At the PBE0-D3(BJ)/SMD//B3LYP-D4 with no outer waters and a literature proton hydration energy level, the [TiF(OH)₃(H₂O)₂]/[TiF(OH)₃(H₂O)₂]⁻ redox pair in water (remark: the same calculation in ωB97M-V/SMD missed its lab check; the method's mean absolute error on like measurements is 0.38 V) shows a standard reduction potential vs SHE of -1.17 V.
At the PBE0-D3(BJ)/SMD//B3LYP-D4 with no outer waters and a literature proton hydration energy level, the aqueous [Cu(C₃H₅O₃)(H₂O)₄]⁺/[Cu(C₃H₅O₃)(H₂O)₂] couple (one e⁻ consumed, 2 H₂O released) (ligand, in any protonation state: L-lactate) (remark: the same calculation in ωB97M-V/SMD missed its lab check; the method's mean absolute error on like measurements is 0.38 V) shows a standard reduction potential vs SHE of 0.39 V.
At the ωB97M-V/C-PCM//B3LYP-D4 with no outer waters level, the one-electron, one-H⁺ reduction of [WOCl(OH)₂(H₂O)₂] to [WCl(OH)₃(H₂O)₂] in aqueous solution (remark: the same calculation in ωB97M-V/SMD missed its lab check) shows a standard reduction potential vs SHE of -0.56 V.